rhombohedral Bi2Se3, Sn substituting for Bi by r2SCAN+rVV10 with HSE06 band edges (remark: further charges may be stable) → emission width at 300 K (hole capture at charge -1) 0.26 eV